## tetragonal Sr3MnTiO7 (I4mm), neutral oxygen vacancy defect
r²SCAN+U results
change of the net moment by a vacancy: 0.00 μB